{"compound": "OH-terminated amorphous HfO2 (6.7 OH nm⁻²)", "system": "surface Hf atom (bonded to 6 O, and to Cl of the adsorbate; 1.4 Å below the adsorbate-free surface's top heavy atom) beside intact adsorbed TaCl5, coverage 0.84 per nm²", "method": "PBEsol ΔSCF on r2SCAN+rVV10 geometries", "remark": "its lab check passed, but had no case like this; one small patch, and a learned potential made the glass; its calibration, in a metal, may not carry over; a bond of the surface opens; less sure for a transition metal in a compound", "binding energy Eb of the hafnium 4f7/2 level with respect to the vacuum level of the surface without adsorbates (calibrated to one measured line) [eV]": 20.85}
{"compound": "dehydrated amorphous SiO2 with strained, exposed Si sites and 1.4 free OH/nm²", "system": "Hf atom (bonded to 4 N, and to O of the surface) of intact adsorbed Hf(NEtMe)4, coverage 0.69 per nm²", "method": "r2SCAN ΔSCF on r2SCAN+rVV10 geometries", "remark": "its lab check passed, but had no case like this; one small patch, and a learned potential made the glass; the surface is metastable, as it has a lower form; its calibration, in a metal, may not carry over; at best metastable, as a reacted form is lower; less sure for a transition metal in a compound", "binding energy Eb of the hafnium 4f7/2 level with respect to the vacuum level of the surface without adsorbates (calibrated to one measured line) [eV]": 21.58}